According to r²SCAN, an O atom (bonded to 2 In, 1 Ga and 1 Zn; 3.39 Å from the defect) at interstitial H (charge -1; as a hydroxyl; nearest metals Zn at 2.6 Å, Ga at 2.7 Å, In at 2.7 Å, Zn at 2.8 Å and Ga at 2.8 Å) in amorphous InGaZnO4 (remark: not checked against measurements; a learned potential made the glass; metals trap two of the electrons, and in HSE06 such forms are almost never as stable as charge +1; without the cell's charged background, about 0.2 eV higher per unit of positive charge; with the core hole its sign may differ) has an initial-state O 1s binding-energy shift (relative to its element's mean in the defect-free film) of 0.65 eV and an initial-state O 1s binding-energy shift (relative to the same atom without the defect) of -0.12 eV.
At the r²SCAN level, an O atom (bonded to 4 In; 3.54 Å from the defect) at interstitial H (charge +1; as a hydroxyl; nearest metals In at 2.4 Å, In at 2.4 Å, In at 2.8 Å, In at 2.9 Å and In at 3.3 Å) in In2O3 (amorphous) (remark: not checked against measurements; a learned potential made the glass; without the cell's charged background, about 0.2 eV higher per unit of positive charge; with the core hole its sign may differ) shows an initial-state O 1s binding-energy shift (relative to its element's mean in the defect-free film) of -0.18 eV and an initial-state O 1s binding-energy shift (relative to the same atom without the defect) of -0.01 eV.
At the r²SCAN level, an O atom (bonded to 2 In, 1 Ga and 1 Zn; 3.88 Å from the defect) at interstitial H (charge +1; as a hydroxyl; nearest metals In at 2.4 Å, In at 2.6 Å, In at 2.8 Å, In at 2.9 Å and In at 3.4 Å) in a-InGaZnO (In:Ga:Zn = 3:1:2) (remark: not checked against measurements; a learned potential made the glass; without the cell's charged background, about 0.2 eV higher per unit of positive charge; with the core hole its sign may differ) shows an initial-state O 1s binding-energy shift (relative to its element's mean in the defect-free film) of 0.60 eV and an initial-state O 1s binding-energy shift (relative to the same atom without the defect) of 0.49 eV.
At the r²SCAN level, an O atom (bonded to 2 Ga; 2.93 Å from the defect) at an O vacancy holding one H (charge -1; as H on metal; the missing O was bonded to 2 In, 1 Ga and 1 Zn; nearest metals Ga at 2.1 Å, In at 2.1 Å, Zn at 2.4 Å, In at 2.5 Å and In at 3.6 Å) in amorphous In-Ga-Zn oxide (In:Ga:Zn = 3:2:1) (remark: not checked against measurements; a learned potential made the glass; metals trap two of the electrons, and in HSE06 such forms are almost never as stable as charge +1; includes a lasting rearrangement of the glass; without the cell's charged background, about 0.2 eV higher per unit of positive charge; with the core hole its sign may differ) shows an initial-state O 1s binding-energy shift (relative to its element's mean in the defect-free film) of -0.25 eV and an initial-state O 1s binding-energy shift (relative to the same atom without the defect) of -0.24 eV.
According to r²SCAN, an O atom (bonded to 2 In and 2 Ga; 3.82 Å from the defect) at an O vacancy (charge +2; the missing O was bonded to 3 In and 1 Ga; nearest metals Ga at 2.0 Å, In at 2.3 Å, In at 2.5 Å, In at 2.7 Å and In at 3.3 Å) in a-In-Ga-O (cation ratio In:Ga = 1:1) (remark: not checked against measurements; a learned potential made the glass; without the cell's charged background, about 0.2 eV higher per unit of positive charge; with the core hole its sign may differ) has an initial-state O 1s binding-energy shift (relative to its element's mean in the defect-free film) of -0.18 eV and an initial-state O 1s binding-energy shift (relative to the same atom without the defect) of -0.01 eV.
According to r²SCAN, an O atom (bonded to 4 Zn; 2.92 Å from the defect) at an O vacancy holding one H (charge -1; as H on metal; the missing O was bonded to 4 Zn; nearest metals Zn at 1.8 Å, Zn at 1.9 Å, Zn at 2.2 Å, Zn at 2.8 Å and Zn at 3.4 Å) in amorphous In-Zn oxide (In:Zn = 1:5) (remark: not checked against measurements; a learned potential made the glass; it may ionize in a larger cell; metals trap two of the electrons, and in HSE06 such forms are almost never as stable as charge +1; without the cell's charged background, about 0.2 eV higher per unit of positive charge; with the core hole its sign may differ) has an initial-state O 1s binding-energy shift (relative to its element's mean in the defect-free film) of 0.06 eV and an initial-state O 1s binding-energy shift (relative to the same atom without the defect) of 0.00 eV.
According to r²SCAN, an O atom (bonded to 2 In, 1 Ga and 1 Zn; 3.32 Å from the defect) at an O vacancy holding two H (charge +2; as one H on metal and a hydroxyl; the missing O was bonded to 3 In; nearest metals In at 2.0 Å, In at 2.3 Å, In at 2.6 Å, In at 2.9 Å and In at 3.3 Å) in a-InGaZnO (In:Ga:Zn = 5:1:6) (remark: not checked against measurements; a learned potential made the glass; without the cell's charged background, about 0.2 eV higher per unit of positive charge; with the core hole its sign may differ) has an initial-state O 1s binding-energy shift (relative to its element's mean in the defect-free film) of 0.12 eV and an initial-state O 1s binding-energy shift (relative to the same atom without the defect) of 0.27 eV.
According to r²SCAN, an O atom (bonded to 1 In, 1 Ga and 1 Zn; 2.64 Å from the defect) at interstitial H (charge -1; as a hydroxyl; nearest metals Zn at 2.4 Å, Zn at 2.4 Å, Zn at 2.6 Å, In at 2.9 Å and In at 3.0 Å) in a-InGaZnO (In:Ga:Zn = 2:1:2) (remark: not checked against measurements; a learned potential made the glass; it may ionize in a larger cell; metals trap two of the electrons, and in HSE06 such forms are almost never as stable as charge +1; includes a lasting rearrangement of the glass; without the cell's charged background, about 0.2 eV higher per unit of positive charge; with the core hole its sign may differ) has an initial-state O 1s binding-energy shift (relative to its element's mean in the defect-free film) of 0.07 eV and an initial-state O 1s binding-energy shift (relative to the same atom without the defect) of -0.08 eV.
According to r²SCAN, an O atom (bonded to 2 In and 1 Ga; 3.94 Å from the defect) at an O vacancy (charge +2; the missing O was bonded to 1 In and 2 Ga; nearest metals Ga at 2.2 Å, In at 2.6 Å, Ga at 3.0 Å, Zn at 3.4 Å and In at 3.5 Å) in amorphous In-Ga-Zn oxide (In:Ga:Zn = 1:3:2) (remark: not checked against measurements; a learned potential made the glass; includes a lasting rearrangement of the glass; without the cell's charged background, about 0.2 eV higher per unit of positive charge; with the core hole its sign may differ) has an initial-state O 1s binding-energy shift (relative to its element's mean in the defect-free film) of -0.26 eV and an initial-state O 1s binding-energy shift (relative to the same atom without the defect) of -0.12 eV.
At the r²SCAN level, an O atom (bonded to 4 In; 2.77 Å from the defect) at an O vacancy (charge +2; the missing O was bonded to 1 In and 2 Ga; nearest metals Ga at 2.3 Å, In at 2.5 Å, Ga at 2.6 Å, In at 3.1 Å and In at 3.6 Å) in a-InGaZnO (In:Ga:Zn = 2:1:1) (remark: not checked against measurements; a learned potential made the glass; without the cell's charged background, about 0.2 eV higher per unit of positive charge; with the core hole its sign may differ) shows an initial-state O 1s binding-energy shift (relative to its element's mean in the defect-free film) of 0.03 eV and an initial-state O 1s binding-energy shift (relative to the same atom without the defect) of 0.08 eV.
According to r²SCAN, an O atom (bonded to 3 In and 1 Zn; 3.94 Å from the defect) at interstitial H (charge +1; as a hydroxyl; nearest metals In at 2.5 Å, In at 2.7 Å, Zn at 2.7 Å, In at 2.9 Å and In at 3.1 Å) in a-InGaZnO (In:Ga:Zn = 10:1:1) (remark: not checked against measurements; a learned potential made the glass; without the cell's charged background, about 0.2 eV higher per unit of positive charge; with the core hole its sign may differ) has an initial-state O 1s binding-energy shift (relative to its element's mean in the defect-free film) of 0.49 eV and an initial-state O 1s binding-energy shift (relative to the same atom without the defect) of 0.11 eV.
At the r²SCAN level, an O atom (bonded to 2 Ga and 1 Zn; 2.86 Å from the defect) at an O vacancy (charge +2; the missing O was bonded to 1 Ga and 3 Zn; nearest metals Ga at 2.1 Å, Zn at 2.2 Å, Zn at 2.4 Å, Zn at 3.1 Å and Zn at 3.1 Å) in a-Ga-Zn-O (cation ratio Ga:Zn = 1:2) (remark: not checked against measurements; a learned potential made the glass; without the cell's charged background, about 0.2 eV higher per unit of positive charge; with the core hole its sign may differ) shows an initial-state O 1s binding-energy shift (relative to its element's mean in the defect-free film) of 0.49 eV and an initial-state O 1s binding-energy shift (relative to the same atom without the defect) of 0.40 eV.